* BaSbCl [No. 9], +1% [010] uniaxial strain: SevenNet-0+D3(BJ) (machine-learned potential) (remark: doubtful: it relaxed to a cell whose proportions differ from the given one's by over 8%; without LO-TO splitting) highest optical phonon frequency at Γ 176 1/cm
* 1T-hafnium diselenide, (0001) in-plane biaxial strain of +3%, no out-of-plane cell relaxation: PBE+D3(BJ) (remark: without LO-TO splitting) highest optical phonon frequency at Γ 205 1/cm
* InBN2 [P3m1]: SevenNet-l3i5 (machine-learned potential) (remark: without LO-TO splitting) highest optical phonon frequency at Γ 1098 1/cm
* SrTi2Si2 [No. 164]: PET-OMat-S (machine-learned potential) (remark: without LO-TO splitting) highest optical phonon frequency at Γ 317 1/cm